Calculated properties

## Sc7NBr12 in R-3
DFT-HSE06 results
largest magnitude of the magnetisation integrated over one Sc-centred atomic sphere: 0.46 μB

## CsTl2CuCl5 in I4/mcm
DFT-HSE06 results
largest magnitude of the magnetisation integrated over one Cu-centred atomic sphere: 0.68 μB

## MgNiPdF6 in P42nm
DFT-HSE06 results
largest magnitude of the magnetisation integrated over one Ni-centred atomic sphere: 1.76 μB
largest magnitude of the magnetisation integrated over one Pd-centred atomic sphere: 1.46 μB

## Na4MnSbO6 in P1
DFT-HSE06 results
largest magnitude of the magnetisation integrated over one Mn-centred atomic sphere: 3.40 μB

## Li2AgZnF6 in P1
DFT-HSE06 results
largest magnitude of the magnetisation integrated over one Ag-centred atomic sphere: 0.63 μB

## CsNa2CeI6 in R3
DFT-HSE06 results
largest magnitude of the magnetisation integrated over one Ce-centred atomic sphere: 1.01 μB

## Na2Mn2CrO6 in C2
DFT-HSE06 results
largest magnitude of the magnetisation integrated over one Mn-centred atomic sphere: 3.33 μB
largest magnitude of the magnetisation integrated over one Cr-centred atomic sphere: 2.44 μB

## RbNiBr3 in P63/mmc
DFT-HSE06 results
largest magnitude of the magnetisation integrated over one Ni-centred atomic sphere: 1.64 μB

## MnZr6Cl15 in Im-3m
DFT-HSE06 results
largest magnitude of the magnetisation integrated over one Mn-centred atomic sphere: 0.48 μB
largest magnitude of the magnetisation integrated over one Zr-centred atomic sphere: 0.17 μB

## FrMn(HSO4)(SO4)·2H2O in P1
DFT-HSE06 results
largest magnitude of the magnetisation integrated over one Mn-centred atomic sphere: 4.29 μB

## RaV2O5 in Pmmn
DFT-HSE06 results
largest magnitude of the magnetisation integrated over one V-centred atomic sphere: 0.71 μB

## Eu3Ti2O5 in Immm
DFT-HSE06 results
largest magnitude of the magnetisation integrated over one Eu-centred atomic sphere: 6.78 μB
largest magnitude of the magnetisation integrated over one Ti-centred atomic sphere: 0.15 μB

## K2MnSn3O8 in R3m
DFT-HSE06 results
largest magnitude of the magnetisation integrated over one Mn-centred atomic sphere: 4.18 μB

## TlFe(SO4)2 in R-3
DFT-HSE06 results
largest magnitude of the magnetisation integrated over one Fe-centred atomic sphere: 4.12 μB

## CoRuIr2O8 in Cmmm
DFT-HSE06 results
largest magnitude of the magnetisation integrated over one Co-centred atomic sphere: 2.44 μB
largest magnitude of the magnetisation integrated over one Ru-centred atomic sphere: 1.07 μB
largest magnitude of the magnetisation integrated over one Ir-centred atomic sphere: 0.72 μB

## CaZn2(O2)(PO4)2 in Pbcn
DFT-HSE06 results
largest magnitude of the magnetisation integrated over one O-centred atomic sphere: 0.56 μB

## AgCrF4 in Cmmm
DFT-HSE06 results
largest magnitude of the magnetisation integrated over one Cr-centred atomic sphere: 2.40 μB

## NaCoInF6 in P-31c
DFT-HSE06 results
largest magnitude of the magnetisation integrated over one Co-centred atomic sphere: 2.66 μB

## LiCe3(PO4)4 in P1
DFT-HSE06 results
largest magnitude of the magnetisation integrated over one Ce-centred atomic sphere: 0.59 μB

## Ba3NiSb2O9 in P63mc
DFT-HSE06 results
largest magnitude of the magnetisation integrated over one Ni-centred atomic sphere: 1.70 μB

## Rb2BaAcF8 in I-4m2
DFT-HSE06 results
largest magnitude of the magnetisation integrated over one F-centred atomic sphere: 0.13 μB

## AgCuAlF6 in P-31c
DFT-HSE06 results
largest magnitude of the magnetisation integrated over one Cu-centred atomic sphere: 0.83 μB

## Pd3ScO6 in Cmmm
DFT-HSE06 results
largest magnitude of the magnetisation integrated over one Pd-centred atomic sphere: 0.30 μB

## gillespite II (BaFeSi4O10)
DFT-HSE06 results
largest magnitude of the magnetisation integrated over one Fe-centred atomic sphere: 3.40 μB

## Ca2FePtO6 in C2/m
DFT-HSE06 results
largest magnitude of the magnetisation integrated over one Fe-centred atomic sphere: 3.96 μB
largest magnitude of the magnetisation integrated over one Pt-centred atomic sphere: 0.34 μB
largest magnitude of the magnetisation integrated over one O-centred atomic sphere: 0.23 μB

## Sr3Cu3(PO4)4 in P21/c
DFT-HSE06 results
largest magnitude of the magnetisation integrated over one Cu-centred atomic sphere: 0.78 μB

## Ni2PdTiO6 in R3
DFT-HSE06 results
largest magnitude of the magnetisation integrated over one Ni-centred atomic sphere: 1.69 μB

## Mg30NiCoO32 in P4/mmm
DFT-HSE06 results
largest magnitude of the magnetisation integrated over one Co-centred atomic sphere: 2.62 μB
largest magnitude of the magnetisation integrated over one Ni-centred atomic sphere: 1.71 μB

## LiMoSiO4 in Cmcm
DFT-HSE06 results
largest magnitude of the magnetisation integrated over one Mo-centred atomic sphere: 1.69 μB

## PbHgMnO4 in Imma
DFT-HSE06 results
largest magnitude of the magnetisation integrated over one Mn-centred atomic sphere: 4.08 μB

## Fe2AlO4 in P4122
DFT-HSE06 results
largest magnitude of the magnetisation integrated over one Fe-centred atomic sphere: 4.04 μB
largest magnitude of the magnetisation integrated over one O-centred atomic sphere: 0.15 μB

## α-Ti2Se
DFT-HSE06 results
largest magnitude of the magnetisation integrated over one Ti-centred atomic sphere: 0.61 μB